Calculated properties

crystal, case, theory, remark, a_iso(⁶⁷Zn) [MHz], axial hyperfine parameter b(⁶⁷Zn) (where A∥ = a + 2b) [MHz]
wurtzite ZnO, "fluorine–vacancy defect pair (F(O)–V(Zn)), charge +1, spin 1, about Cs symmetry, nucleus: Zn with 4 O at 1.94 to 2.01 Å, 2.01 Å from the atom with the most spin, mean of 2 alike, the higher in isotropic coupling's size of 2 such", HSE06, the isotropic part lacks core polarization, -9.55, -0.93